At the r²SCAN level, an O atom (bonded to 3 In and 1 Zn; 2.58 Å from the defect) at interstitial H (charge +1; as a hydroxyl; nearest metals Zn at 2.4 Å, In at 2.7 Å, In at 2.9 Å, Zn at 2.9 Å and In at 2.9 Å) in amorphous InGaZnO$_{4}$ (a-InGaZnO$_{4}$) (remark: not checked against measurements; a learned potential made the glass; includes a lasting rearrangement of the glass; without the cell's charged background, about 0.2 eV higher per unit of positive charge; with the core hole its sign may differ) shows an initial-state chemical shift of the O 1s binding energy from its mean in the defect-free film of -0.17 eV and an initial-state O 1s core-level binding energy shift relative to the same atom in the defect-free structure of 0.00 eV.

According to r²SCAN, an O atom (bonded to 1 In and 2 Ga; 3.89 Å from the defect) at an O vacancy holding one H (charge -1; as H on metal; the missing O was bonded to 2 In and 1 Ga; nearest metals In at 2.0 Å, In at 2.0 Å, In at 3.4 Å, In at 3.4 Å and In at 3.5 Å) in amorphous ternary oxide containing indium and gallium in a mole ratio of 3 to 1 (remark: not checked against measurements; a learned potential made the glass; metals trap two of the electrons, and in HSE06 such forms are almost never as stable as charge +1; without the cell's charged background, about 0.2 eV higher per unit of positive charge; with the core hole its sign may differ) has an initial-state chemical shift of the O 1s binding energy from its mean in the defect-free film of -0.53 eV and an initial-state O 1s core-level binding energy shift relative to the same atom in the defect-free structure of -0.25 eV.